| formula | space group | functional | result |
|---|---|---|---|
| Ir3Ru5 | No. 25 | r2SCAN meta-GGA | bulk modulus 356 GPa |
| MnCoKS3 | No. 11 | r2SCAN meta-GGA | mean Bader basin volume (K) 20.8 Å³; mean Bader basin volume (Co) 11.8 Å³; mean Bader basin volume (Mn) 11.0 Å³; mean Bader basin volume (S) 28.7 Å³ |
| PaCo2Rb3O6 | No. 12 | r²SCAN+U | mean Bader charge (Rb) 0.82 e; mean Bader charge (Co) 1.35 e; mean Bader charge (Pa) 2.85 e; mean Bader charge (O) -1.33 e |
| K2SrCeSe4 | P2/m | r²SCAN+rVV10 shifted to the HSE06 gap | calculated onset above band gap 0.40 eV; onset of direct absorption at 10 per μm 2.52 eV; direct absorption at 589 nm 1.2 per μm; efficiency of an ideal solar cell 0.5 μm thick by direct absorption 16.4 % |